Simulation summary

Crystal	Space group	System	Theory	Calculated direct band gap [eV]	measured
cubic lithium iodide	-	-	DFT-HSE06	5.279	band gap 6.0 eV
cubic zinc(II) sulfide	F-43m	on the lattice of ZnSe	DFT-PBE	1.373	unstrained ZnS (sphalerite, F-43m): band gap 3.6 eV (at Γ)